Simulation summary

We ran DFT-HSE06 on rhombohedral PdPtAgAu (R3m) and found that its calculated band gap is 0.0 eV.
When K2LiUTe4 (P2/m) is calculated with DFT-HSE06, the calculated band gap is 1.0 eV.
We ran DFT-HSE06 on zinc-blende BeSe (F-43m) and found that its calculated band gap is 3.5 eV. Experiment gives it a band gap of 4.2 eV.
We ran DFT-HSE06 on monoclinic C<sub>12</sub>H<sub>6</sub>N<sub>2</sub>S<sub>4</sub> (P2<sub>1</sub>/c) and found that its calculated band gap is 2.4 eV.
When CsHgN (C2/m) is calculated with DFT-HSE06, the calculated band gap is 0.0 eV.
When monoclinic Rb<sub>2</sub>Cu<sub>3</sub>HgF<sub>12</sub> (C2/m) is calculated with DFT-HSE06, the calculated band gap is 0.0 eV.
When monoclinic Ti<sub>4</sub>VSe<sub>8</sub> (C2/m) is calculated with DFT-r2SCAN, the calculated band gap is 0.0 eV.
When monoclinic Tl<sub>2</sub>InPaTe<sub>4</sub> (P2/m) is calculated with DFT-HSE06, the calculated band gap is 0.0 eV.
We ran DFT-HSE06 on monoclinic Cs<sub>2</sub>In<sub>2</sub>Bi<sub>2</sub>O (C2/m) and found that its calculated band gap is 0.8 eV.
When sigma-phase Nb<sub>2</sub>Al is calculated with DFT-r2SCAN, the calculated band gap is 0.0 eV. Experiment gives it a band gap of 0 eV (a metal, no gap).
When triclinic KTeS<sub>3</sub> (P-1) is calculated with DFT-HSE06, the calculated band gap is 2.1 eV.
We ran DFT-HSE06 on LaMgN3 (P-1) and found that its calculated band gap is 0.0 eV.
We ran DFT-HSE06 on C7H8N2O3S (P-1) and found that its calculated band gap is 3.3 eV.
When tetragonal Sr<sub>2</sub>AlO<sub>3</sub>Cl (P4/nmm) is calculated with DFT-HSE06, the calculated band gap is 5.4 eV.
We ran DFT-r2SCAN on La4PdZn3 (P4/mmm) and found that its calculated band gap is 0.0 eV.
We ran DFT-HSE06 on tetragonal Cs<sub>2</sub>OsO<sub>2</sub>F<sub>4</sub> (I4/mmm) and found that its calculated band gap is 3.2 eV.